DFT results

AsB10N8P (space group C222, No. 21)
functional: GFN1-xTB (tight binding)
ΔH_mix relative to B5N4P (I-4m2) and B5N4As (I-4m2): 2.007 meV per atom